DFT results

r2SCAN+rVV10 run on wurtzite GaN with substitutional Ca on 12.5% of cations, charge-compensated by N vacancies on 4.17% of the N sublattice, stress-free, one quasi-random Ga42Ca6N46 cell, uniform polarization reversal through the layered hexagonal structure (remark: this method missed its lab check; real films switch at far lower fields) finished: homogeneous-switching coercive field from the path's steepest slope, forward = 33.0 MV/cm, intrinsic coercive field from the maximum slope of the switching path, backward = 34.9 MV/cm
DFT-LDA run on B-doped wurtzite GaN with B on 8.33% of cation sites, (0001) film at 0% biaxial strain, one quasi-random Ga44B4N48 cell, uniform polarization reversal through the layered hexagonal structure (remark: the same calculation in r2SCAN+rVV10 missed its lab check; real films switch at far lower fields) finished: homogeneous-switching coercive field from the path's steepest slope, forward = 40.9 MV/cm, intrinsic coercive field from the maximum slope of the switching path, backward = 41.7 MV/cm
GGA-PBEsol run on Gd-doped wurtzite Al0.67Sc0.33N with Gd on 2.08% of cation sites, stress-free, one quasi-random Al31Sc16GdN48 cell, uniform polarization reversal through the layered hexagonal structure (remark: the same calculation in r2SCAN+rVV10 missed its lab check; real films switch at far lower fields) finished: homogeneous-switching coercive field from the path's steepest slope, forward = 9.2 MV/cm, intrinsic coercive field from the maximum slope of the switching path, backward = 9.7 MV/cm
r²SCAN run on HfO2:Pb (Pca2₁, 9.38% cation-site substitution, 4.69% of O sites vacant for charge balance), stress-free, one quasi-random Hf29Pb3O61 cell, uniform polarization reversal with oxygen crossing the cation planes, through Pbcm (remark: the same calculation in r2SCAN+rVV10 missed its lab check; real films switch at far lower fields) finished: homogeneous-switching coercive field from the path's steepest slope, forward = 17.1 MV/cm, intrinsic coercive field from the maximum slope of the switching path, backward = 18.3 MV/cm
DFT-LDA run on polar orthorhombic (Pca21) ZrO2, (111) film at +1% biaxial strain, uniform polarization reversal with the polar and spacer layers swapping roles (remark: the same calculation in r2SCAN+rVV10 missed its lab check; real films switch at far lower fields) finished: homogeneous-switching coercive field from the path's steepest slope, forward = 10.5 MV/cm, intrinsic coercive field from the maximum slope of the switching path, backward = 10.5 MV/cm
r2SCAN+rVV10 run on Sc-doped wurtzite GaN with Sc on 20.8% of cation sites, stress-free, one quasi-random Ga38Sc10N48 cell, uniform polarization reversal through the layered hexagonal structure (remark: this method missed its lab check; real films switch at far lower fields) finished: homogeneous-switching coercive field from the path's steepest slope, forward = 28.9 MV/cm, intrinsic coercive field from the maximum slope of the switching path, backward = 28.9 MV/cm
GGA-PBEsol run on Pca2₁ HfO2 with 12.5% Sc on cation sites and 6.25% F on anion sites, stress-free, one quasi-random Hf28Sc4O60F4 cell, uniform polarization reversal with the polar and spacer layers swapping roles (remark: the same calculation in r2SCAN+rVV10 missed its lab check; another path to the same state is lower; real films switch at far lower fields) finished: homogeneous-switching coercive field from the path's steepest slope, forward = 17.9 MV/cm, intrinsic coercive field from the maximum slope of the switching path, backward = 10.3 MV/cm
DFT-LDA run on polar o-HfO2 co-doped on the cation sublattice with In (3.12%) and Ta (3.12%), stress-free, one quasi-random Hf30InTaO64 cell, uniform polarization reversal with the polar and spacer layers swapping roles (remark: the same calculation in r2SCAN+rVV10 missed its lab check; real films switch at far lower fields) finished: homogeneous-switching coercive field from the path's steepest slope, forward = 20.2 MV/cm, intrinsic coercive field from the maximum slope of the switching path, backward = 20.1 MV/cm
r²SCAN run on Ti-doped wurtzite GaN with Ti on 12.5% of cation sites and charge-compensating vacancies on 4.17% of cation sites, stress-free, one quasi-random Ga40Ti6N48 cell, uniform polarization reversal through the layered hexagonal structure (remark: the same calculation in r2SCAN+rVV10 missed its lab check; real films switch at far lower fields) finished: homogeneous-switching coercive field from the path's steepest slope, forward = 31.2 MV/cm, intrinsic coercive field from the maximum slope of the switching path, backward = 28.3 MV/cm
r2SCAN+rVV10 run on wurtzite AlN with Hf on 12.5% of the cation sites and compensating vacancies on 4.17% of the cation sites, stress-free, one quasi-random Al40Hf6N48 cell, uniform polarization reversal through the layered hexagonal structure (remark: this method missed its lab check; real films switch at far lower fields) finished: homogeneous-switching coercive field from the path's steepest slope, forward = 19.5 MV/cm, intrinsic coercive field from the maximum slope of the switching path, backward = 19.3 MV/cm
r2SCAN+rVV10 run on polar o-Hf0.5Zr0.5O2 co-doped on the cation sublattice with In (6.25%) and Ta (6.25%), stress-free, one quasi-random Hf14Zr14In2Ta2O64 cell, uniform polarization reversal with oxygen crossing the cation planes, through Pbcm (remark: this method missed its lab check; real films switch at far lower fields) finished: homogeneous-switching coercive field from the path's steepest slope, forward = 15.6 MV/cm, intrinsic coercive field from the maximum slope of the switching path, backward = 15.5 MV/cm
r²SCAN run on Hf0.5Zr0.5O2:Y (Pca2₁, 6.25% cation-site substitution, 1.56% of O sites vacant for charge balance), (111) film at -1% biaxial strain, one quasi-random Hf15Zr15Y2O63 cell, uniform polarization reversal with oxygen crossing the cation planes, through Pbcm (remark: the same calculation in r2SCAN+rVV10 missed its lab check; real films switch at far lower fields) finished: homogeneous-switching coercive field from the path's steepest slope, forward = 17.4 MV/cm, intrinsic coercive field from the maximum slope of the switching path, backward = 16.5 MV/cm
GGA-PBEsol run on wurtzite AlN alloyed with Mg and Ta at 16.7% and 8.33% of the cation sites, respectively, (0001) film at +2% biaxial strain, one quasi-random Al36Mg8Ta4N48 cell, uniform polarization reversal through the layered hexagonal structure (remark: the same calculation in r2SCAN+rVV10 missed its lab check; real films switch at far lower fields) finished: homogeneous-switching coercive field from the path's steepest slope, forward = 17.1 MV/cm, intrinsic coercive field from the maximum slope of the switching path, backward = 15.6 MV/cm
r2SCAN+rVV10 run on Hf0.5Zr0.5O2:Lu (Pca2₁, 12.5% cation-site substitution, 3.12% of O sites vacant for charge balance), stress-free, one quasi-random Hf14Zr14Lu4O62 cell, uniform polarization reversal through the tetragonal structure (remark: this method missed its lab check; real films switch at far lower fields) finished: homogeneous-switching coercive field from the path's steepest slope, forward = 6.2 MV/cm, intrinsic coercive field from the maximum slope of the switching path, backward = 4.9 MV/cm
GGA-PBEsol run on Sc-doped wurtzite AlN with Sc on 20.8% of cation sites, stress-free, one quasi-random Al38Sc10N48 cell, uniform polarization reversal through the layered hexagonal structure (remark: the same calculation in r2SCAN+rVV10 missed its lab check; real films switch at far lower fields) finished: homogeneous-switching coercive field from the path's steepest slope, forward = 16.0 MV/cm, intrinsic coercive field from the maximum slope of the switching path, backward = 16.0 MV/cm
GGA-PBEsol run on Lu-doped wurtzite GaN with Lu on 16.7% of cation sites, (0001) film at +3% biaxial strain, one quasi-random Ga40Lu8N48 cell, uniform polarization reversal through the layered hexagonal structure (remark: the same calculation in r2SCAN+rVV10 missed its lab check; real films switch at far lower fields) finished: homogeneous-switching coercive field from the path's steepest slope, forward = 24.9 MV/cm, intrinsic coercive field from the maximum slope of the switching path, backward = 25.1 MV/cm
r²SCAN run on charge-compensated La/Ti co-doped polar orthorhombic HfO2 (Pca2_1) with La on 12.5% and Ti on 6.25% of cation sites and vacancies on 3.12% of O sites, stress-free, one quasi-random Hf26La4Ti2O62 cell, uniform polarization reversal with oxygen crossing the cation planes, through Pbcm (remark: the same calculation in r2SCAN+rVV10 missed its lab check; the polar phase is strongly distorted; includes an atom's hop to another site; real films switch at far lower fields) finished: homogeneous-switching coercive field from the path's steepest slope, forward = 24.0 MV/cm, intrinsic coercive field from the maximum slope of the switching path, backward = 15.8 MV/cm
r2SCAN+rVV10 run on polar orthorhombic (Pca21) ZrO2 with Ti on 6.25% of the cation sites, (001) film at -1% biaxial strain, one quasi-random Zr30Ti2O64 cell, uniform polarization reversal with oxygen crossing the cation planes, through Pbcm (remark: this method missed its lab check; real films switch at far lower fields) finished: homogeneous-switching coercive field from the path's steepest slope, forward = 12.7 MV/cm, intrinsic coercive field from the maximum slope of the switching path, backward = 12.8 MV/cm
GGA-PBEsol run on B-doped wurtzite AlN with B on 8.33% of cation sites, (0001) film at +1% biaxial strain, one quasi-random Al44B4N48 cell, uniform polarization reversal through the layered hexagonal structure (remark: the same calculation in r2SCAN+rVV10 missed its lab check; real films switch at far lower fields) finished: homogeneous-switching coercive field from the path's steepest slope, forward = 30.1 MV/cm, intrinsic coercive field from the maximum slope of the switching path, backward = 30.1 MV/cm
r²SCAN run on polar orthorhombic (Pca21) Hf0.5Zr0.5O2 with Ga on 12.5% of the cation sites and compensating vacancies on 3.12% of the O sites, stress-free, one quasi-random Hf14Zr14Ga4O62 cell, uniform polarization reversal with oxygen crossing the cation planes, through Pbcm (remark: the same calculation in r2SCAN+rVV10 missed its lab check; includes an atom's hop to another site; real films switch at far lower fields) finished: homogeneous-switching coercive field from the path's steepest slope, forward = 17.4 MV/cm, intrinsic coercive field from the maximum slope of the switching path, backward = 13.4 MV/cm
DFT-LDA run on polar o-Hf0.5Zr0.5O2 co-doped on the cation sublattice with Lu (3.12%) and Ta (3.12%), stress-free, one quasi-random Hf15Zr15LuTaO64 cell, uniform polarization reversal with oxygen crossing the cation planes, through Pbcm (remark: the same calculation in r2SCAN+rVV10 missed its lab check; real films switch at far lower fields) finished: homogeneous-switching coercive field from the path's steepest slope, forward = 17.7 MV/cm, intrinsic coercive field from the maximum slope of the switching path, backward = 18.4 MV/cm
DFT-LDA run on hexagonal wurtzite Al0.67Sc0.33N with a cation-site Ti fraction of 2.08% and an anion-site C fraction of 2.08%, stress-free, one quasi-random Al31Sc16TiCN47 cell, uniform polarization reversal through the layered hexagonal structure (remark: the same calculation in r2SCAN+rVV10 missed its lab check; real films switch at far lower fields) finished: homogeneous-switching coercive field from the path's steepest slope, forward = 7.6 MV/cm, intrinsic coercive field from the maximum slope of the switching path, backward = 7.3 MV/cm
r2SCAN+rVV10 run on polar o-Hf0.5Zr0.5O2 co-doped on the cation sublattice with Al (3.12%) and Ta (3.12%), stress-free, one quasi-random Hf15Zr15AlTaO64 cell, uniform polarization reversal with the polar and spacer layers swapping roles (remark: this method missed its lab check; another path to the same state is lower; real films switch at far lower fields) finished: homogeneous-switching coercive field from the path's steepest slope, forward = 12.9 MV/cm, intrinsic coercive field from the maximum slope of the switching path, backward = 13.3 MV/cm
GGA-PBEsol run on polar orthorhombic (Pca21) ZrO2 with Sc on 6.25% of the cation sites and compensating vacancies on 1.56% of the O sites, stress-free, one quasi-random Zr30Sc2O63 cell, uniform polarization reversal with oxygen crossing the cation planes, through Pbcm (remark: the same calculation in r2SCAN+rVV10 missed its lab check; real films switch at far lower fields) finished: homogeneous-switching coercive field from the path's steepest slope, forward = 15.1 MV/cm, intrinsic coercive field from the maximum slope of the switching path, backward = 14.8 MV/cm